Relaxed structures from a DFT study of NH2NH adsorbed on Ru(0001) precovered with 5.9 CH3 per nm²

They can include metastable forms and reference structures, such as a clean host or a free molecule. Learned potentials proposed many of the starting structures, and made any amorphous part.

A slab (C6H21N2Ru64), relaxed in rev-vdW-DF2 with the first 32 atoms held:
93
Lattice="10.8425 0 0 -5.4212 9.3898 0 0 0 22.5" pbc="T T F"
Ru 0 1.565 6
Ru 2.711 1.565 6
Ru 5.421 1.565 6
Ru 8.132 1.565 6
Ru -1.355 3.912 6
Ru 1.355 3.912 6
Ru 4.066 3.912 6
Ru 6.777 3.912 6
Ru -2.711 6.26 6
Ru 0 6.26 6
Ru 2.711 6.26 6
Ru 5.421 6.26 6
Ru -4.066 8.607 6
Ru -1.355 8.607 6
Ru 1.355 8.607 6
Ru 4.066 8.607 6
Ru 1.355 0.783 8.138
Ru 4.066 0.783 8.138
Ru 6.777 0.783 8.138
Ru 9.487 0.783 8.138
Ru 0 3.13 8.138
Ru 2.711 3.13 8.138
Ru 5.421 3.13 8.138
Ru 8.132 3.13 8.138
Ru -1.355 5.477 8.138
Ru 1.355 5.477 8.138
Ru 4.066 5.477 8.138
Ru 6.777 5.477 8.138
Ru -2.711 7.825 8.138
Ru 0 7.825 8.138
Ru 2.711 7.825 8.138
Ru 5.421 7.825 8.138
Ru 4.076 3.909 10.246
Ru 0.004 6.256 10.25
Ru 4.067 8.61 10.245
Ru 0.006 1.575 10.27
Ru 2.704 1.568 10.258
Ru 5.447 1.564 10.273
Ru 8.141 1.554 10.279
Ru -1.34 3.913 10.277
Ru 1.356 3.905 10.263
Ru 6.775 3.914 10.276
Ru -2.712 6.25 10.27
Ru 2.715 6.257 10.269
Ru 5.435 6.253 10.259
Ru -4.059 8.597 10.252
Ru -1.342 8.605 10.256
Ru 1.356 8.61 10.261
Ru 1.384 0.725 12.341
Ru 9.502 0.732 12.334
Ru 4.078 0.783 12.31
Ru 8.137 3.131 12.308
Ru 2.729 3.158 12.323
Ru 5.385 3.155 12.335
Ru 4.066 5.439 12.327
Ru -1.322 5.508 12.335
Ru 1.332 5.492 12.335
Ru 0.014 7.795 12.33
Ru 2.737 7.841 12.328
Ru 5.38 7.817 12.322
Ru -2.732 7.871 12.335
Ru 6.787 0.81 12.378
Ru -0.004 3.101 12.374
Ru 6.809 5.471 12.375
N -3.139 9.122 14.021
C 4.004 3.928 14.065
C 0.037 6.291 14.06
C 4.092 8.541 14.066
N 3.495 0.435 14.393
H 9.519 0.176 14.509
C 6.824 1.126 14.516
C -0.189 2.926 14.518
H 3.078 3.433 14.468
H 4.887 3.423 14.523
H 3.983 4.966 14.487
C 7.073 5.361 14.515
H -0.838 5.766 14.512
H 0.954 5.783 14.465
H 0.061 7.326 14.492
H 3.191 8.021 14.483
H 4.973 7.993 14.491
H 7.623 1.811 14.846
H 3.284 1.276 14.947
H 5.873 1.524 14.902
H 0.158 1.943 14.876
H -1.223 3.076 14.873
H 7.484 4.394 14.852
H -3.109 6.16 14.884
H -3.657 8.801 14.85
H -1.279 9.219 14.914
H 7.009 0.148 14.99
H 0.442 3.701 14.98
H 6.084 5.487 14.984

A slab (C6H21N2Ru64), relaxed in rev-vdW-DF2 with the first 32 atoms held:
93
Lattice="10.8425 0 0 -5.4212 9.3898 0 0 0 22.5" pbc="T T F"
Ru 0 1.565 6
Ru 2.711 1.565 6
Ru 5.421 1.565 6
Ru 8.132 1.565 6
Ru -1.355 3.912 6
Ru 1.355 3.912 6
Ru 4.066 3.912 6
Ru 6.777 3.912 6
Ru -2.711 6.26 6
Ru 0 6.26 6
Ru 2.711 6.26 6
Ru 5.421 6.26 6
Ru -4.066 8.607 6
Ru -1.355 8.607 6
Ru 1.355 8.607 6
Ru 4.066 8.607 6
Ru 1.355 0.783 8.138
Ru 4.066 0.783 8.138
Ru 6.777 0.783 8.138
Ru 9.487 0.783 8.138
Ru 0 3.13 8.138
Ru 2.711 3.13 8.138
Ru 5.421 3.13 8.138
Ru 8.132 3.13 8.138
Ru -1.355 5.477 8.138
Ru 1.355 5.477 8.138
Ru 4.066 5.477 8.138
Ru 6.777 5.477 8.138
Ru -2.711 7.825 8.138
Ru 0 7.825 8.138
Ru 2.711 7.825 8.138
Ru 5.421 7.825 8.138
Ru 4.066 8.604 10.25
Ru 0.012 1.571 10.265
Ru 2.721 1.573 10.269
Ru 5.426 1.551 10.273
Ru 8.12 1.554 10.267
Ru -1.353 3.912 10.252
Ru 1.372 3.9 10.277
Ru 4.059 3.906 10.264
Ru 6.787 3.904 10.263
Ru -2.703 6.264 10.264
Ru 0 6.257 10.271
Ru 2.727 6.27 10.258
Ru 5.426 6.259 10.256
Ru -4.058 8.591 10.268
Ru -1.36 8.605 10.253
Ru 1.372 8.608 10.273
Ru 4.059 0.746 12.338
Ru 9.512 0.748 12.318
Ru 1.327 0.767 12.315
Ru 8.137 3.119 12.326
Ru -0.024 3.184 12.338
Ru 5.414 3.153 12.313
Ru -1.333 5.438 12.349
Ru 1.407 5.511 12.316
Ru 4.122 5.457 12.321
Ru 6.751 5.474 12.32
Ru -2.692 7.814 12.344
Ru -0.04 7.855 12.326
Ru 5.42 7.862 12.331
Ru 6.79 0.785 12.393
Ru 2.696 3.107 12.385
Ru 2.681 7.77 12.36
N -0.857 4.189 14.016
C 5.434 4.715 14.051
C -1.448 8.584 14.067
C 5.422 9.361 14.054
C 2.082 6.863 14.243
H 1.57 5.845 14.323
N 8.773 3.486 14.387
H 6.345 5.249 14.443
H 3.962 0.241 14.47
H 0.905 0.474 14.483
H 9.954 0.473 14.508
C 6.887 0.913 14.548
C 2.579 3.027 14.537
H 5.454 3.674 14.462
H 4.568 5.217 14.54
H -2.38 8.091 14.462
H 5.423 8.315 14.469
H -0.601 8.058 14.557
H -0.319 4.473 14.845
H 3.013 6.725 14.819
H 1.422 7.547 14.796
H 7.873 0.588 14.921
H 6.692 1.934 14.912
H 3.395 2.404 14.938
H 1.622 2.611 14.889
H 8.975 2.627 14.917
H 8.147 4.091 14.936
H 6.136 0.256 15.009
H 2.686 4.039 14.96

A slab (C6H21N2Ru64), relaxed in rev-vdW-DF2 with the first 32 atoms held:
93
Lattice="10.8425 0 0 -5.4212 9.3898 0 0 0 22.5" pbc="T T F"
Ru 0 1.565 6
Ru 2.711 1.565 6
Ru 5.421 1.565 6
Ru 8.132 1.565 6
Ru -1.355 3.912 6
Ru 1.355 3.912 6
Ru 4.066 3.912 6
Ru 6.777 3.912 6
Ru -2.711 6.26 6
Ru 0 6.26 6
Ru 2.711 6.26 6
Ru 5.421 6.26 6
Ru -4.066 8.607 6
Ru -1.355 8.607 6
Ru 1.355 8.607 6
Ru 4.066 8.607 6
Ru 1.355 0.783 8.138
Ru 4.066 0.783 8.138
Ru 6.777 0.783 8.138
Ru 9.487 0.783 8.138
Ru 0 3.13 8.138
Ru 2.711 3.13 8.138
Ru 5.421 3.13 8.138
Ru 8.132 3.13 8.138
Ru -1.355 5.477 8.138
Ru 1.355 5.477 8.138
Ru 4.066 5.477 8.138
Ru 6.777 5.477 8.138
Ru -2.711 7.825 8.138
Ru 0 7.825 8.138
Ru 2.711 7.825 8.138
Ru 5.421 7.825 8.138
Ru -1.35 8.601 10.247
Ru -0.007 1.573 10.274
Ru 2.716 1.569 10.258
Ru 5.442 1.56 10.266
Ru 8.134 1.555 10.271
Ru -1.334 3.912 10.269
Ru 1.35 3.896 10.26
Ru 4.073 3.91 10.257
Ru 6.776 3.903 10.263
Ru -2.708 6.265 10.265
Ru 0 6.254 10.261
Ru 2.726 6.254 10.262
Ru 5.419 6.274 10.259
Ru -4.066 8.591 10.267
Ru 1.352 8.618 10.269
Ru 4.083 8.608 10.273
Ru 4.055 0.726 12.329
Ru 1.353 0.78 12.322
Ru 9.479 0.783 12.319
Ru 5.384 3.131 12.333
Ru 2.744 3.16 12.327
Ru 8.139 3.167 12.317
Ru 4.083 5.434 12.331
Ru -1.399 5.47 12.337
Ru 1.359 5.502 12.316
Ru 6.808 5.47 12.315
Ru 0.039 7.782 12.336
Ru 2.689 7.807 12.313
Ru 6.798 0.811 12.378
Ru 0.016 3.124 12.382
Ru 5.39 7.806 12.383
Ru -2.659 7.88 12.359
C 8.076 4.749 14.049
N -2.236 9.163 14.02
C 4.096 3.9 14.083
C 1.334 6.989 14.051
N 1.983 0.492 14.386
C 6.951 0.937 14.522
C 0.052 3.02 14.535
H 3.189 3.405 14.512
H 4.977 3.365 14.517
H 8.114 3.72 14.485
H 4.109 4.929 14.517
H 7.164 5.246 14.474
H -1.893 5.307 14.478
H 1.349 5.952 14.478
H 0.426 7.481 14.492
H 2.213 7.529 14.481
C 5.172 7.772 14.528
H -1.699 8.878 14.849
H 7.931 0.575 14.882
H 2.202 1.355 14.897
H 6.81 1.959 14.906
H -0.47 2.117 14.901
H 1.082 3.006 14.926
H 4.425 7.053 14.897
H 4.868 8.764 14.913
H -4.076 9.294 14.939
H 6.166 0.298 14.962
H -0.438 3.897 14.98
H 6.141 7.476 14.975

A slab (C6H21N2Ru64), relaxed in rev-vdW-DF2 with the first 32 atoms held:
93
Lattice="10.8425 0 0 -5.4212 9.3898 0 0 0 22.5" pbc="T T F"
Ru 0 1.565 6
Ru 2.711 1.565 6
Ru 5.421 1.565 6
Ru 8.132 1.565 6
Ru -1.355 3.912 6
Ru 1.355 3.912 6
Ru 4.066 3.912 6
Ru 6.777 3.912 6
Ru -2.711 6.26 6
Ru 0 6.26 6
Ru 2.711 6.26 6
Ru 5.421 6.26 6
Ru -4.066 8.607 6
Ru -1.355 8.607 6
Ru 1.355 8.607 6
Ru 4.066 8.607 6
Ru 1.355 0.783 8.138
Ru 4.066 0.783 8.138
Ru 6.777 0.783 8.138
Ru 9.487 0.783 8.138
Ru 0 3.13 8.138
Ru 2.711 3.13 8.138
Ru 5.421 3.13 8.138
Ru 8.132 3.13 8.138
Ru -1.355 5.477 8.138
Ru 1.355 5.477 8.138
Ru 4.066 5.477 8.138
Ru 6.777 5.477 8.138
Ru -2.711 7.825 8.138
Ru 0 7.825 8.138
Ru 2.711 7.825 8.138
Ru 5.421 7.825 8.138
Ru 6.778 3.917 10.248
Ru 1.357 8.611 10.244
Ru 0.017 1.552 10.268
Ru 2.697 1.563 10.268
Ru 5.441 1.568 10.265
Ru 8.126 1.567 10.266
Ru -1.348 3.916 10.264
Ru 1.361 3.918 10.261
Ru 4.066 3.915 10.254
Ru 2.715 6.242 10.271
Ru 5.424 6.241 10.274
Ru -2.702 6.254 10.255
Ru 0.014 6.253 10.272
Ru -4.061 8.618 10.282
Ru -1.357 8.601 10.266
Ru 4.079 8.603 10.262
Ru 6.748 0.742 12.343
Ru 4.053 0.837 12.305
Ru 9.485 0.825 12.32
Ru -0.033 3.115 12.312
Ru 2.749 3.14 12.33
Ru 5.395 3.123 12.329
Ru 8.157 3.102 12.328
Ru -1.361 5.506 12.339
Ru 6.827 5.474 12.326
Ru -2.71 7.788 12.334
Ru 2.7 7.833 12.311
Ru 5.429 7.78 12.331
Ru 0.03 7.875 12.335
Ru 1.352 0.752 12.389
Ru 1.341 5.434 12.385
Ru 4.111 5.53 12.367
C 4.085 2.417 14.045
C 9.417 2.353 14.048
N 0.862 8.914 14.017
C -2.611 6.259 14.084
C 4.71 6.419 14.261
H 5.284 7.399 14.356
N 2.088 8.232 14.371
C 1.354 0.634 14.537
H 9.418 1.311 14.465
H 4.06 1.384 14.474
H -0.535 2.853 14.494
H 4.999 2.919 14.466
H 8.511 2.858 14.482
H 3.205 2.953 14.485
C 1.211 5.258 14.542
H 7.368 5.714 14.526
H -1.695 5.78 14.513
H -2.636 7.298 14.501
H 5.346 5.687 14.785
H 0.466 0.112 14.927
H 2.245 0.106 14.913
H 0.799 4.303 14.9
H 3.807 6.58 14.865
H 1.893 7.375 14.907
H 2.72 8.848 14.899
H 0.341 9.207 14.854
H 1.361 1.656 14.953
H 2.221 5.34 14.976
H 0.556 6.049 14.953

A slab (C6H21N2Ru64), relaxed in rev-vdW-DF2 with the first 32 atoms held:
93
Lattice="10.8425 0 0 -5.4212 9.3898 0 0 0 22.5" pbc="T T F"
Ru 0 1.565 6
Ru 2.711 1.565 6
Ru 5.421 1.565 6
Ru 8.132 1.565 6
Ru -1.355 3.912 6
Ru 1.355 3.912 6
Ru 4.066 3.912 6
Ru 6.777 3.912 6
Ru -2.711 6.26 6
Ru 0 6.26 6
Ru 2.711 6.26 6
Ru 5.421 6.26 6
Ru -4.066 8.607 6
Ru -1.355 8.607 6
Ru 1.355 8.607 6
Ru 4.066 8.607 6
Ru 1.355 0.783 8.138
Ru 4.066 0.783 8.138
Ru 6.777 0.783 8.138
Ru 9.487 0.783 8.138
Ru 0 3.13 8.138
Ru 2.711 3.13 8.138
Ru 5.421 3.13 8.138
Ru 8.132 3.13 8.138
Ru -1.355 5.477 8.138
Ru 1.355 5.477 8.138
Ru 4.066 5.477 8.138
Ru 6.777 5.477 8.138
Ru -2.711 7.825 8.138
Ru 0 7.825 8.138
Ru 2.711 7.825 8.138
Ru 5.421 7.825 8.138
Ru 4.072 8.602 10.248
Ru 0.008 1.575 10.269
Ru 2.708 1.562 10.253
Ru 5.44 1.567 10.272
Ru 8.138 1.563 10.27
Ru -1.34 3.907 10.281
Ru 1.35 3.899 10.262
Ru 4.08 3.9 10.264
Ru 6.779 3.913 10.252
Ru -2.706 6.254 10.273
Ru -0.003 6.267 10.264
Ru 2.714 6.264 10.261
Ru 5.439 6.261 10.258
Ru -4.065 8.6 10.258
Ru -1.333 8.601 10.263
Ru 1.353 8.612 10.26
Ru 1.375 0.739 12.335
Ru 9.496 0.736 12.324
Ru 4.069 0.794 12.315
Ru 2.717 3.168 12.318
Ru 5.461 3.152 12.342
Ru 8.104 3.151 12.335
Ru -1.324 5.503 12.339
Ru 1.403 5.454 12.308
Ru 4.038 5.451 12.314
Ru 6.773 5.46 12.34
Ru 2.725 7.845 12.333
Ru 5.373 7.816 12.335
Ru -2.755 7.88 12.339
Ru 6.764 0.766 12.388
Ru -0.014 3.097 12.378
Ru -0.025 7.754 12.366
C 2.739 4.704 14.047
N -3.164 9.167 14.024
C 6.794 3.972 14.058
C 4.104 8.566 14.063
C -0.655 6.789 14.243
H -1.1 5.732 14.308
N 3.47 0.482 14.382
H 2.735 3.654 14.45
H 9.565 0.202 14.502
C -0.126 2.941 14.527
H 5.883 3.478 14.486
H 7.675 3.451 14.507
H 6.8 5.017 14.472
H 1.856 5.205 14.507
H 3.647 5.199 14.482
H 4.981 8.001 14.481
H 3.196 8.071 14.493
C 6.678 0.716 14.55
H 0.27 6.692 14.835
H -1.391 7.374 14.817
H 3.264 1.337 14.916
H 5.865 1.356 14.926
H 0.658 2.254 14.889
H -1.096 2.558 14.882
H -3.69 8.872 14.858
H 1.102 9.082 14.925
H -1.293 9.279 14.905
H 7.619 1.097 14.975
H 0.035 3.929 14.985
